DFT results

Ag4 Au4 V1 (I4/mmm) was studied in r²SCAN, where its magnetization M equals 0.00 μB per atom.